DFT results

RPBE on r2SCAN geometries run on Au_Nb in a-Ni60Nb40, avg. over sites (remark: not checked against measurements; a learned potential made the glass; only 2 sites gave a value; sites were chosen for an easy hop of the host's atom) finished: binding energy to a neighbouring Nb vacancy (positive if they attract) = -0.05 eV, barrier to hop into a neighbouring Nb vacancy = 0.86 eV
RPBE on r2SCAN geometries run on Re on Nb's site in amorphous NbN, mean over sites (remark: not checked against measurements; a learned potential made the glass; sites were chosen for an easy hop of the host's atom) finished: binding energy to a neighbouring Nb vacancy (positive if they attract) = -0.02 eV, barrier to hop into a neighbouring Nb vacancy = 1.54 eV, activation energy of the vacancy hop relative to Nb's own (barrier difference less binding) = 0.11 eV